DFT results

1. Al₂Mg₂Se₅ in #164: rVV10 ΔH_f -1.02 eV atom⁻¹
2. Ag₃O₄Sb in #218: HISS VRH Poisson's ratio 0.415, isotropic aggregate V_P 3.687 km s⁻¹, aggregate shear-wave velocity V_S 1.402 km s⁻¹, Θ_D (elastic) 189.4 K
3. ReSeTe in #156, in the unit cell of CrSeTe: HSE06 mean density of states in a window of roughly ±0.2 eV centred on E_F 0.549 states/eV per atom, spin polarisation in the vicinity of the Fermi level -0.27 %, maximum atom-resolved spin moment 1.921 μB
4. Ag₂AsCuO₄ in #1: HSE06 effective mass of electrons 0.59 m_0
5. Ge₃RhSr in #107: r²SCAN+rVV10 ΔH_f -0.62 eV atom⁻¹
6. LiSnAs in R-3m, -3% biaxial strain in the (10-10) plane, other dimensions held: PBEsol strain energy E_s 13.38 meV per atom, half-trace of the in-plane stress tensor (compression negative) -3.558 GPa
7. LaTi2TaO8 in I-4m2: PET-OMat-S+D3(BJ) (machine-learned potential) bulk elastic modulus 179 GPa
8. NVW in #10: PET-OMAD-S (machine-learned potential) ΔH_f -0.63 eV atom⁻¹
9. Cl₄K₂RbTl in #10: PBEsol (remark: without LO-TO splitting) highest phonon wavenumber at q = 0 (without LO–TO splitting) 147 cm-1
10. Pb₄Se₄TeZn in #87: LDA (remark: doubtful: it includes the strain energy of another functional's geometry) ΔH_f -0.40 eV atom⁻¹
11. Ta₂V in #164, in the unit cell of VMo₂: TASK theoretical band gap E_g 0.00 eV
12. CaGa₂Mg₂N₄ in #8: PET-MAD-S 1.6 (machine-learned potential) ΔH_f -0.85 eV atom⁻¹